Computed values

pristine GaN(10-10), surface Ga atom (bonded to 3 N, and to C of the adsorbate; 0.1 Å above the adsorbate-free surface's top heavy atom; one of 2 alike) beside reacted AlEt3 (split into C2H5Al (on Ga and N) and 2 × C2H5 (on Ga)), 1.01 nm⁻² coverage by r2SCAN on r2SCAN+rVV10 geometries (remark: other products may be lower) => Bader charge of Ga (ground state) 1.48 e, Bader charge of Ga (with the core hole, counting its charge) 1.76 e